Calculated properties

- Tl4CdHgSi2Se8 [P-42m]: MVS onset of strong absorption (10 per μm) 2.528 eV, reflectance at 589 nm 27.34 %, refractive index at 589 nm 3.190, refractive index at 193 nm 1.809, extinction coefficient at 193 nm 1.870
- Ti4CoCu8Al3 [P4/mmm], +0.8% biaxial strain parallel to (001): HISS calculated band gap 0.00 eV
- LaYO3 [Imma], +2% biaxial strain parallel to (100): r²SCAN hole mass (harmonic mean over directions) 1.093 m_e, energy relative to the unstrained cell 9.938 meV/atom, mean in-plane stress, positive in tension 5.224 GPa
- Ta2GaGe [P63/mmc]: PET-OMat-S (machine-learned potential) elastic constant C44 141.4 GPa, Poisson's ratio (Hill average) 0.264, longitudinal speed of sound in a polycrystal 4.641 km/s, transverse speed of sound in a polycrystal 2.628 km/s, elastic Debye temperature 330.0 K
- CuGa2SiO6 [P-6m2]: r²SCAN+D3(BJ) density 5.227 g/cm³, mean distance to the nearest neighbour 1.798 Å, lattice constant a 3.088 Å, lattice constant c 12.59 Å, mean distance from the Cu site to its 3 nearest neighbours 1.783 Å
- TiO2 [Fd-3m]: GLLB-SC calculated band gap 5.82 eV; vs lab value: TiO2 (phase not stated): band gap = 3.2 eV (pure)
- CdBi2S4 [R-3m], +1.5% [1-100] uniaxial strain: PBEsol+D3(BJ) electron effective mass 0.22 electron masses
- HfCrN [P4/nmm], -1% uniaxial strain along [001]: GGA-PBEsol density of states within about 0.2 eV of the Fermi level 0.543 states/eV per atom, energy relative to the unstrained cell 1.655 meV/atom, uniaxial stress, positive in tension -4.303 GPa
- Fe3PdNi12 [P4/mmm]: PET-OMat-S (machine-learned potential) formation energy -0.06 eV per atom
- paramontroseite VO2, -2% [001] uniaxial strain: PET-OMat-S (machine-learned potential) (remark: doubtful: it relaxed to a cell whose proportions differ from the given one's by over 8%) energy relative to the unstrained cell 1.164 meV/atom, uniaxial stress, positive in tension -1.640 GPa
- Y8AsP3Sb4 [I4/mmm]: WC density of states within about 0.4 eV of the Fermi level 0.135 states/eV per atom
- Ti2Rh2Co2ZnAl [P-4m2], P-4m2 chemical order, 33% hetero-pairs: MS-B86bl density of states within about 0.4 eV of the Fermi level 0.546 states/eV per atom